DFT results

Q: What does DFT-HSE06 give for Sc₃YAl₂N₆ (#5) (remark: doubtful: it includes the strain energy of another functional's geometry)?
A: The energy of mixing from ScYN2 and ScAlN2 in the C2 structure is 70.64 meV/atom.